Computed values

Formula	Symmetry	System	Method	Bulk modulus [GPa]
Al2CS	P-4m2	-	PET-OMat-S (machine-learned potential)	112
cubic intermetallic GdAu2Mg	Fm-3m	-	r2SCAN meta-GGA	89
cubic intermetallic LaHg2Zn	Fm-3m	-	DFT (PBEsol)	69
hexagonal vanadium gallium boride (V2GaB)	P6_3/mmc	on the lattice of V2GaC	MACE-MPA-0 (machine-learned potential)	199
rhombohedral intermetallic Fe6IrGa	R-3m	-	PET-OMat-S (machine-learned potential)	142
AlB2-type niobium diboride	-	-	CHGNet 0.3.0 (machine-learned potential)	289
rhombohedral tungsten zirconium carbide (W2Zr3C5)	R-3m	-	PET-OMat-S (machine-learned potential)	263
Nb11Mo	Cmmm	-	DFT (PBEsol)	189
hexagonal intermetallic UAgSn	P6_3/mmc	-	SevenNet-l3i5 (machine-learned potential)	70
Ir3PbB	R-3m	-	MACE-MPA-0 (machine-learned potential)	217
rhombohedral strontium lanthanum hafnium oxide (SrLa2HfO6)	R-3	-	DFT (PBEsol)	99
tetragonal iron aluminum germanide (FeAlGe)	P4_2/mmc	-	r2SCAN meta-GGA	149
rhombohedral potassium indium titanium chloride (KIn2TiCl6)	R3	-	PET-OMat-S (machine-learned potential)	14
orthorhombic silver tin antimonide (AgSn2Sb)	Imma	-	PET-MAD-S 1.6 (machine-learned potential)	57
tetragonal intermetallic WFeIr6	P4/mmm	-	DFT (PBEsol)	350
tetragonal yttrium cobalt arsenide (YCo2As2)	I4/mmm	-	PET-OMat-S (machine-learned potential)	115
tetragonal Ag2CuSiSe4	I-42m	-	DFT (PBEsol)	68
orthorhombic Mg2ZnS2Se	Cmc2_1	-	MACE-MPA-0 (machine-learned potential)	54
monoclinic strontium cadmium tin germanide (Sr3Cd2SnGe)	C2/c	-	PET-OMat-S (machine-learned potential)	30
tetragonal intermetallic V7Ir	I4/mmm	-	DFT (PBEsol)	229
triclinic barium strontium magnesium telluride (BaSr2MgTe4)	P-1	-	SevenNet-l3i5 (machine-learned potential)	33
SrAuO2	R-3m	-	DFT (PBEsol)	62
monoclinic sodium indium arsenide (NaInAs)	C2/m	-	DFT (PBEsol)	30
hexagonal scandium titanium bismuth phosphide (ScTi3Bi2P2)	P-6m2	P3m1 order with 28% unlike pairs	DFT (PBEsol)	103
BaCuMnSe3	P21/m	-	SevenNet-0 (machine-learned potential)	41
trigonal intermetallic Mg2Y3In	P-3m1	-	PET-OMat-S (machine-learned potential)	47
hexagonal iron aluminum gallium silicide (Fe6AlGaSi4)	P6/mmm	-	r2SCAN meta-GGA	150
triclinic C18H4I4N4S4	P-1	-	rVV10	17
monoclinic zirconium titanium tin sulfide (ZrTiSn2S8)	C2/m	-	PET-OMAD-S (machine-learned potential)	39
orthorhombic intermetallic TiMo5	Cmmm	-	r2SCAN meta-GGA	244
monoclinic PSeCl	P2_1/m	-	DFT-LDA	31
CrFe6Ge6	P6/mmm	-	PET-OMat-S (machine-learned potential)	128